Simulation summary

Formula  System  Theory  Remark  Result
oxygen vacancy with incorporated nitrogen near the interface of amorphous SiO₂ on amorphous InGaZnO₄, model 2  distance from interface 1 into the amorphous InGaZnO₄: 2.3 Å  DFT-HSE06  one site in one model; a metastable level; the glass itself may hold the carrier; the defect moves or rebonds away from this site; a nearby site is lower; a lower state of another sort isn't counted; includes a wider rearrangement of the stack; an unsure charge correction; this method missed its lab check  trap energy ET − EV for the +5/+4 transition, with respect to the a-InGaZnO₄ valence band 2.41 eV
complex of a Ga vacancy and 2 added H near the a-Al₂O₃/a-InGaZnO₄ interface  distance from interface 1 into the amorphous InGaZnO₄: 2.2 Å  DFT-HSE06  one site in one model; a metastable level; the glass itself may hold the carrier; the passivant doesn't stay bonded at the defect; includes a wider rearrangement of the stack; an unsure charge correction; a broken-symmetry spin state; this method missed its lab check  trap energy ET − EV for the +5/+4 transition, with respect to the a-InGaZnO₄ valence band 2.53 eV
interstitial oxygen near the interface between amorphous HfO₂ and the underlying amorphous InGaZnO₄  0.8 Å into the amorphous InGaZnO4 from interface 2, bonded to 1 Hf + 1 In + 1 O at charge +1, bonded to 1 Ga + 2 Hf at charge -2  HISS  one site in one model; the same calculation in HSE06 missed its lab check  trap energy ET − EV for the +1/0 transition, with respect to the a-InGaZnO₄ valence band 2.04 eV